[rev-vdW-DF2] PtSSe/PtSe2 heterobilayer (top/bottom) in AbC/BaC stacking, upper layer S-Pt-Se bottom to top, atomic planes listed from the bottom, A/B/C for anions, layers strained to share one in-plane unit cell (remark: not checked against measurements; sensitive to the choice of valence shells): energy relative to AbC AcB stacking = -13.44 meV per unit cell, interlayer spacing between the facing atomic planes = 2.717 Å